First-principles data

Compound  System  Method  Remark  BDE(0 K) [eV]
the gas-phase dissociation SnFI3 → SnFI2 + I  -  CCSD(T)//ωB97X-D3(BJ)  not checked against measurements  2.32
bond scission in a free W(PH3) molecule yielding W and PH3  -  B2GP-PLYP-D3(BJ)//ωB97X-D3(BJ)  not checked against measurements; includes a large, rough spin-orbit shift; a ground state's spin is unsure; the neutral has a lower form  1.06
gas-phase dissociation TeHMe → TeH + CH3  -  r²SCAN-D4//ωB97X-D3(BJ)  not checked against measurements  2.03
gas-phase dissociation TaCl5(py) → TaCl5 + pyridine  py: pyridine  r²SCAN-D4//ωB97X-D3(BJ)  not checked against measurements  1.24
removal of OH from gaseous AsO2(OH) to leave AsO2  -  CCSD(T)//ωB97X-D3(BJ)  not checked against measurements  3.28
gas-phase dissociation GaH2(OEt) → GaH(OEt) + H  -  CCSD(T)//ωB97X-D3(BJ)  not checked against measurements  3.41
gas-phase dissociation Ge(allyl)Me3 → Ge(allyl)Me2 + CH3  -  ωB97M-V//ωB97X-D3(BJ)  not checked against measurements  3.42
removal of PH3 from gaseous InCl(PH3) to leave InCl  -  B2GP-PLYP-D3(BJ)//ωB97X-D3(BJ)  not checked against measurements  0.23
the gas-phase dissociation InH2(NMe2) → InH2 + NMe2  -  PBE0-D3(BJ)//ωB97X-D3(BJ)  not checked against measurements  2.56
gas-phase dissociation Ge(vinyl) → Ge + C2H3  -  CCSD(T)//ωB97X-D3(BJ)  not checked against measurements; an atom's spin-orbit lowering may be too small  2.99
the gas-phase dissociation BCl3(OH2) → BCl2(OH2) + Cl  -  r²SCAN-D4//ωB97X-D3(BJ)  not checked against measurements  4.79
gas-phase dissociation FeCp(SiH3)(CO)2 → Fe(SiH3)(CO)2 + Cp  -  r²SCAN-D4//ωB97X-D3(BJ)  not checked against measurements; the double hybrid and the other functionals disagree; a ground state's spin is unsure  4.33
dissociation of ZrClBr2 into ZrBr2 and Cl in the gas phase  -  PBE0-D3(BJ)//ωB97X-D3(BJ)  not checked against measurements  5.19
dissociation of SiClBr2I into SiClBrI and Br in the gas phase  -  PBE0-D3(BJ)//ωB97X-D3(BJ)  not checked against measurements  3.67
removal of SH from gaseous Hf(SH)3 to leave Hf(SH)2  -  CCSD(T)//ωB97X-D3(BJ)  not checked against measurements  3.78
gas-phase dissociation ZnHEt → ZnH + C2H5  -  ωB97M-V//ωB97X-D3(BJ)  not checked against measurements  2.86